Simulation summary

Ti3TaVO11 (P21/m, no. 11) by r2SCAN+rVV10 -> shear modulus μ 60 GPa, Young's modulus E 153 GPa
CsYSc4Zr2N8 (R-3m, no. 166) by PBEsol -> average volume per atom 13.0 Å3/atom
NaLi3S2 (P21/m, no. 11) by r²SCAN -> magnetization M 0.00 μB/atom
marcasite-type RuSb2 by r2SCAN+rVV10 -> magnetization M 0.00 μB/atom